Calculated properties

Compound, Space group, System, Theory, Remark, Result
hexagonal GaN, -, "oxygen at the nitrogen position paired with hydrogen at an interstitial site, net spin 0 μB at charge +2 and 1 μB at charge +1, in a metastable form at charge +2", DD-r²SCAN, one charge is never the lowest (negative U); the pair isn't bound at some charges, mass-weighted displacement ΔQ between the charge states (+2/+1) 3.97 amu^½ Å; largest displacement of an atom between the charge states (+2/+1) 0.41 Å
monoclinic HfO2, P21/c, "N on O's site next to a vacancy of O, on the O site with 4 Hf neighbours at a mean 2.20 Å and the O site with 4 Hf neighbours at a mean 2.20 Å, net spin 0 μB at charge -1 and 1 μB at charge -2, in a metastable form at charge -2", DD-r²SCAN, the pair isn't bound at some charges, mass-weighted displacement ΔQ between the charge states (-1/-2) 2.27 amu^½ Å; largest displacement of an atom between the charge states (-1/-2) 0.11 Å
ZrSiO4, I41/amd, "La on Zr's site, net spin 1 μB at charge 0 and 0 μB at charge -1", DFT-HSE06, depends on the cell's size, mass-weighted displacement ΔQ between the charge states (0/-1) 3.21 amu^½ Å; largest displacement of an atom between the charge states (0/-1) 0.44 Å
low quartz (SiO2), -, "fluorine at the oxygen position paired with a vacancy on the oxygen sublattice, net spin 1 μB at charge 0 and 0 μB at charge -1, in a metastable form at charge -1", DFT-r2SCAN, -, mass-weighted displacement ΔQ between the charge states (0/-1) 2.78 amu^½ Å; largest displacement of an atom between the charge states (0/-1) 0.34 Å
alpha-Al2O3, R-3c, "oxygen divacancy, net spin 0 μB at charge 0 and 1 μB at charge -1", HISS, -, mass-weighted displacement ΔQ between the charge states (0/-1) 2.61 amu^½ Å; largest displacement of an atom between the charge states (0/-1) 0.31 Å
diamond cubic Si, Fd-3m, "Zn on Si's site next to interstitial Cr, net spin 3 μB at charge +1 and 4 μB at charge 0", DFT-r2SCAN, -, mass-weighted displacement ΔQ between the charge states (+1/0) 1.12 amu^½ Å; largest displacement of an atom between the charge states (+1/0) 0.07 Å
4H-SiC, P63mc, "B on Si's site next to Mg on Si's site, on the quasi-cubic site of Si and the quasi-cubic site of Si, net spin 3 μB at charge 0 and 2 μB at charge -1, in a metastable form at charge -1", DFT-r2SCAN, the spin is unsure, mass-weighted displacement ΔQ between the charge states (0/-1) 0.59 amu^½ Å; largest displacement of an atom between the charge states (0/-1) 0.04 Å
zinc-blende Si0.5Ge0.5, -, "boron at the silicon position paired with a vacancy on the silicon sublattice, an ordered alloy, net spin 2 μB at charge -1 and 1 μB at charge -2", DFT-r2SCAN, the spin is unsure; the pair isn't bound at some charges, mass-weighted displacement ΔQ between the charge states (-1/-2) 2.98 amu^½ Å; largest displacement of an atom between the charge states (-1/-2) 0.20 Å
S vacancy near the interface of amorphous SiO2 on single-layer MoS2, -, "1.5 Å into the monolayer MoS2 from interface 2, at a site bonded to 3 Mo", HSE06+D3(BJ), one site in one model; one charge is only metastable; the defect moves or rebonds away from this site; includes a wider rearrangement of the stack; not converged with the cell's size; this method missed its lab check, mass-weighted displacement ΔQ between the charge states (+2/+1) 7.5 amu^½ Å
HfZrO4, Pc, "N on O's site, on the O site with 2 Hf + 1 Zr neighbours at a mean 2.11 Å, net spin 0 μB at charge +1 and 1 μB at charge 0", HISS, one charge is never the lowest (negative U), mass-weighted displacement ΔQ between the charge states (+1/0) 6.17 amu^½ Å; largest displacement of an atom between the charge states (+1/0) 0.86 Å
near-interface F interstitial in Si4O5N2/Si(001), -, "0.6 Å into the amorphous Si4O5N2 from interface 2, bonded to 1 Si at charge +1, bonded to 1 Si at charge -1", DFT-HSE06, one site in one model; includes a wider rearrangement of the stack; its rebonding leaves an atom further out short of a bond; the defect moves or rebonds away from this site; this method missed its lab check; includes rebonding, mass-weighted displacement ΔQ between the charge states (0/-1) 17.3 amu^½ Å
HfSiO4, I41/amd, "Ti on Hf's site, net spin 0 μB at charge 0 and 1 μB at charge -1", DFT-r2SCAN, -, mass-weighted displacement ΔQ between the charge states (0/-1) 1.45 amu^½ Å; largest displacement of an atom between the charge states (0/-1) 0.09 Å
interstitial H near the interface of SiO2 on relaxed Si0.25Ge0.75(001), -, "5.7 Å into the amorphous SiO2 from interface 2, bonded to 1 O at charge +1, bonded to 1 Si at charge -1", DFT-HSE06, one site in one model; one charge is only metastable; its depth differs with its charge; this method missed its lab check; includes rebonding, mass-weighted displacement ΔQ between the charge states (0/-1) 6.2 amu^½ Å
beta-Si3N4, -, "carbon at the nitrogen position paired with a vacancy on the nitrogen sublattice, on the N site with 3 Si neighbours at a mean 1.73 Å and the N site with 3 Si neighbours at a mean 1.74 Å, net spin 0 μB at charge 0 and 1 μB at charge -1", DFT-HSE06, -, mass-weighted displacement ΔQ between the charge states (0/-1) 4.23 amu^½ Å; largest displacement of an atom between the charge states (0/-1) 0.61 Å
monoclinic Ga2O3, -, "selenium at the oxygen position, on the O site with 3 Ga neighbours at a mean 1.91 Å, net spin 0 μB at charge +4 and 1 μB at charge +3, in a metastable form at charge +4", DFT-HSE06, it has rearranged away from the named sites; one charge is never the lowest (negative U); an unsure charge correction, mass-weighted displacement ΔQ between the charge states (+4/+3) 5.04 amu^½ Å; largest displacement of an atom between the charge states (+4/+3) 0.45 Å
vacancy on the C site near the SiO2-on-4H-SiC(1-100) interface, -, "0.2 Å into the 4H-SiC from interface 2, at a site bonded to 1 O + 3 Si", DFT-HSE06, one site in one model; the defect moves or rebonds away from this site; includes a wider rearrangement of the stack; this method missed its lab check; includes rebonding, mass-weighted displacement ΔQ between the charge states (+2/0) 13.0 amu^½ Å
Ga1 In1 O4 Zn1, P2/m, "tin at the gallium position paired with a vacancy on the indium sublattice, with its cations ordered, on the In site with 6 O neighbours at a mean 2.19 Å, net spin 1 μB at charge -1 and 0 μB at charge -2", DFT-HSE06, the same atoms are lower as another defect, mass-weighted displacement ΔQ between the charge states (-1/-2) 2.92 amu^½ Å; largest displacement of an atom between the charge states (-1/-2) 0.18 Å
c-BN, -, "carbon at the nitrogen position, net spin 1 μB at charge 0 and 0 μB at charge -1", DFT-HSE06, -, mass-weighted displacement ΔQ between the charge states (0/-1) 0.60 amu^½ Å; largest displacement of an atom between the charge states (0/-1) 0.10 Å
zinc-blende InP, -, "copper at the indium position, net spin 2 μB at charge 0 and 1 μB at charge -1", DFT-HSE06, -, mass-weighted displacement ΔQ between the charge states (0/-1) 1.99 amu^½ Å; largest displacement of an atom between the charge states (0/-1) 0.08 Å
antiferrodistortive SrTiO3, -, "ruthenium at the titanium position, net spin 1 μB at charge -1 and 0 μB at charge -2", HISS, depends on the cell's size; may include a distortion of the host itself, mass-weighted displacement ΔQ between the charge states (-1/-2) 1.82 amu^½ Å; largest displacement of an atom between the charge states (-1/-2) 0.08 Å
2H-MoS2, -, "vacancy on the sulfur sublattice, net spin 0 μB at charge 0 and 1 μB at charge -1", DFT-HSE06, may be a broken-symmetry spin state, mass-weighted displacement ΔQ between the charge states (0/-1) 1.31 amu^½ Å; largest displacement of an atom between the charge states (0/-1) 0.07 Å
GaSb-I, -, "copper at the gallium position, net spin 1 μB at charge -1 and 0 μB at charge -2", HISS, depends on the cell's size, mass-weighted displacement ΔQ between the charge states (-1/-2) 1.66 amu^½ Å; largest displacement of an atom between the charge states (-1/-2) 0.05 Å
V_N near the SiO2/GaN interface on the polar faces of GaN, -, "3.2 Å into the GaN from interface 2, the N face, (000-1), of GaN against SiO2, at a site bonded to 4 Ga", DFT-HSE06, one site in one model; this method missed its lab check; includes rebonding, mass-weighted displacement ΔQ between the charge states (+1/-1) 9.2 amu^½ Å
bixbyite In2O3, Ia-3, "tellurium at the oxygen position, net spin 0 μB at charge +2 and 1 μB at charge +1", HISS, one charge is never the lowest (negative U), mass-weighted displacement ΔQ between the charge states (+2/+1) 3.57 amu^½ Å; largest displacement of an atom between the charge states (+2/+1) 0.22 Å
rutile (TiO2), -, "chromium at the titanium position, net spin 0 μB at charge +2 and 1 μB at charge +1", DD-r²SCAN, depends on the cell's size, mass-weighted displacement ΔQ between the charge states (+2/+1) 3.37 amu^½ Å; largest displacement of an atom between the charge states (+2/+1) 0.19 Å
zinc-blende GaAs, F-43m, "vacancy of As next to interstitial H, net spin 0 μB at charge 0 and 1 μB at charge -1, in a metastable form at charge 0 and -1", DFT-r2SCAN, one charge is never the lowest (negative U), mass-weighted displacement ΔQ between the charge states (0/-1) 5.41 amu^½ Å; largest displacement of an atom between the charge states (0/-1) 0.56 Å
wurtzite AlN, P63mc, "gallium at the aluminum position paired with a vacancy on the nitrogen sublattice, net spin 0 μB at charge +1 and 1 μB at charge 0", DFT-HSE06, -, mass-weighted displacement ΔQ between the charge states (+1/0) 1.95 amu^½ Å; largest displacement of an atom between the charge states (+1/0) 0.16 Å
wurtzite ZnO, P63mc, "oxygen–zinc divacancy, net spin 1 μB at charge +1 and 0 μB at charge 0", DFT-r2SCAN, one charge would lose its carrier to a band, mass-weighted displacement ΔQ between the charge states (+1/0) 0.89 amu^½ Å; largest displacement of an atom between the charge states (+1/0) 0.06 Å
sinoite (Si2N2O), -, "oxygen-on-nitrogen antisite defect, net spin 1 μB at charge -2 and 0 μB at charge -3", DFT-HSE06, one charge is never the lowest (negative U), mass-weighted displacement ΔQ between the charge states (-2/-3) 4.85 amu^½ Å; largest displacement of an atom between the charge states (-2/-3) 0.71 Å
H interstitial near the amorphous HfO2/monolayer WS2 interface, -, "4.3 Å into the amorphous HfO2 from interface 1, bonded to 1 Hf + 1 O at charge +1, bonded to 2 Hf at charge -1", HSE06+D3(BJ), one site in one model; a metastable level; its depth differs with its charge; this method missed its lab check; includes rebonding, mass-weighted displacement ΔQ between the charge states (0/-1) 8.6 amu^½ Å
cubic Y2O3, -, "silicon at the yttrium position, on the Y site with 6 O neighbours at a mean 2.28 Å, net spin 1 μB at charge 0 and 0 μB at charge -1, in a metastable form at charge 0", DFT-r2SCAN, it has rearranged away from the named sites; one charge is never the lowest (negative U), mass-weighted displacement ΔQ between the charge states (0/-1) 2.37 amu^½ Å; largest displacement of an atom between the charge states (0/-1) 0.15 Å
W on Si's site near the interface of SiO2 on Si(001) (model 3), -, "1.4 Å into the amorphous SiO2 from interface 2, at a site bonded to 4 O", DFT-HSE06, one site in one model; this method missed its lab check, mass-weighted displacement ΔQ between the charge states (+1/0) 6.1 amu^½ Å